Simulation summary

With DFT (r2SCAN), we obtain for LaCoC2 [Amm2] a calculated band gap of 0.00 eV.
With DFT (LDA), we obtain for ZrTiRu [I4mm] a density of states within about 0.2 eV of the Fermi level of 0.961 states/eV per atom and a mean Fermi velocity of 2.954 10⁵ m/s.
With r2SCAN+SOC, we obtain for ScTaIr2 [Cmmm] (remark: doubtful: it includes the strain energy of another functional's geometry) a formation energy of -0.80 eV/atom.
Calculations on Mo2MnS2Se4 [P3m1] with r2SCAN-L (remark: not the ground state; doubtful: it includes the strain energy of another functional's geometry) yield a formation energy of -0.66 eV/atom.
With PBEsol+DMFT, we obtain for Ti2AuH2 [I4/mmm] a largest lasting moment of a d shell in the paramagnet of 0.273 μB, a largest instantaneous moment of a d shell of 1.656 μB and a mass enhancement of the quasiparticles of 1.259.
Calculations on Cr2IrAu5 [I4/mmm] with WC yield a density of states within about 0.2 eV of the Fermi level of 0.668 states/eV per atom, a spin polarisation near the Fermi level of 71.45 % and a largest spin moment on one atom of 3.516 μB.
With r2SCAN+D3(BJ), we obtain for Al4S4TeSe [Cm] a formation energy of -1.06 eV/atom.
With DD-r2SCANH, we obtain for K2CaH3F [Immm] (biaxial ε_∥ = +1%, (001) plane) a calculated band gap of 6.41 eV.
Calculations on LiAgZnSiSe4 [I-4] with DFT (PBEsol) yield a hole mass (harmonic mean over directions) of 0.825 m_e, a shear modulus (Hill average) of 17.94 GPa, a Young's modulus (Hill average) of 48.04 GPa, an elastic constant C11 of 65.74 GPa and an elastic constant C12 of 45.08 GPa.
Calculations on WCu4 [I4/m] with HISS yield a density of states within about 0.2 eV of the Fermi level of 0.371 states/eV per atom.
With hybrid DFT (HSE06), we obtain for CaZnSi [P63/mmc] a density of states within about 0.2 eV of the Fermi level of 0.111 states/eV per atom.
With hybrid DFT (HSE06), we obtain for Sn2Si5Ge [Pm] a volume of 23.8 Å³/atom.
With TASK, we obtain for MgIn2SeSTe2 [P1] (remark: doubtful) a hole mass (harmonic mean over directions) of 0.408 m_e.
Calculations on AuZn [Pmma] with DFT (r2SCAN) (remark: doubtful) yield a density of states within about 0.4 eV of the Fermi level of 0.225 states/eV per atom and a highest zone-centre vibration of the computed cell of 169.9 cm⁻¹.
Calculations on CoPt4Ni [P4/mmm] (ε = +2.25% along [100], all other strain components zero) with DFT (PBEsol) yield a net magnetic moment of 0.68 μB/atom.
With DFT (PBEsol), we obtain for AlB2-type VB2 [P6/mmm] a formation energy of -0.80 eV/atom. In experiments on it, the formation enthalpy is -203.76 kJ/mol (298 K).
With OFR2, we obtain for CGe3 [P-4m2] a formation energy of 0.48 eV/atom.
With BEEF-vdW, we obtain for ScTiZr6Cu4 [I4mm] (biaxial ε_∥ = -2.4%, (001) plane) a density of states within about 0.4 eV of the Fermi level of 0.764 states/eV per atom.
Calculations on Hg3ZnSeTe3 [Cm] with DFT (PBEsol) yield a density of 7.490 g/cm³, a mean distance to the nearest neighbour of 2.648 Å, a lattice constant a of 14.79 Å, a lattice constant b of 4.459 Å, a lattice constant c of 7.705 Å and a β of the conventional cell of 99.84 °.
With hybrid DFT (HSE06), we obtain for YInO3 [Pnma] (biaxial ε_∥ = +3%, (001) plane) a lattice constant a of 5.953 Å, a lattice constant b of 8.390 Å, a lattice constant c of 5.325 Å, a density of 6.287 g/cm³, a mean distance to the nearest neighbour of 2.160 Å and a shortest distance from In to its first shell of neighbours of 2.123 Å.
Calculations on HfNi4Cu [F-43m] (with the lattice vectors of TaNi4Cu) with DFT (r2SCAN) yield a density of states within about 0.2 eV of the Fermi level of 0.551 states/eV per atom, a Drude plasma energy (mean over directions) of 4.015 eV and a resistivity times mean free path, ρλ (mean over directions) of 11.42 10⁻¹⁶ Ω m².
With r2SCANh, we obtain for YScN2 [Pmmn] (biaxial ε_∥ = -0.75%, (001) plane) a calculated band gap of 0.99 eV.
Calculations on La4Mg3Ga [R-3m] (at 1 GPa) with PET-OMAD-S (machine-learned potential) yield a lowest optical phonon at the zone centre (negative if imaginary) of 40.40 cm⁻¹.
With DFT (r2SCAN), we obtain for IrPtNiSi3 [R3m] (remark: without LO-TO splitting) a highest zone-center phonon frequency of 423 cm-1.